Task: estimate the r2SCAN result for hcp Hf (11-23)[1-100] symmetric tilt grain boundary (remark: not checked against measurements; the boundary is a wide layer).
Answer: W_sep 3.45 J m-2

Q: What does PBEsol give for the Σ3 (110) twist grain boundary in rock-salt TiN (remark: not checked against measurements)?
A: The W_sep is 3.26 J m-2.